Computed values

With HISS, we obtain for Ge at the In position (GeIn) (next to 1 N) in ordered In1.5Al0.5NAs [Cm, No. 8] (1-in-12 replacement) a density of electronic states g(E) within roughly 0.4 eV on either side of the Fermi level of 0.062 states/eV per atom.
With r²SCAN+SOC, we obtain for Ga at the Si position (GaSi) (6-fold site) in Nb10Si7 [P-31m, No. 162] (1-in-14 replacement) a density of electronic states g(E) within roughly 0.4 eV on either side of the Fermi level of 0.468 states/eV per atom.